First-principles data

Zr₃TiAs₄ [P3m1, No. 156] / r2SCAN / average volume per atom: 19.7 Å^3/atom
Cs₆SrBr₈ [R3̄, No. 148] / r2SCAN+rVV10 / average volume per atom: 43.2 Å^3/atom
Sc₄Cu₃Ag [P4/mmm, No. 123] / r2SCAN / average volume per atom: 17.7 Å^3/atom
aluminium monotelluride [C2/m, No. 12] / r2SCAN+rVV10 / average volume per atom: 31.5 Å^3/atom
C25H25BrO5 [P1] / r2SCAN+rVV10 / average volume per atom: 9.8 Å^3/atom
Sr₂PaP₃ [C2/m, No. 12] / r2SCAN+rVV10 / average volume per atom: 26.6 Å^3/atom
Pr₅Zr₃Ni₁₆As₁₂ [P6̄2m, No. 189] / r2SCAN / average volume per atom: 15.8 Å^3/atom
C₁₄H₁₁ClO₂ [P1̄, No. 2] / r2SCAN+rVV10 / average volume per atom: 9.7 Å^3/atom
Ca₃Pd₃Ga₂ [Cmcm, No. 63] / r2SCAN / average volume per atom: 21.4 Å^3/atom
MnTa4C2S4 [P2/m] / r2SCAN / average volume per atom: 15.4 Å^3/atom
Ta₄AlGeC₂ [P6̄m2, No. 187] / r2SCAN / average volume per atom: 14.2 Å^3/atom
YZnB₅O₁₀ [P2₁/c, No. 14] / r2SCAN / average volume per atom: 8.9 Å^3/atom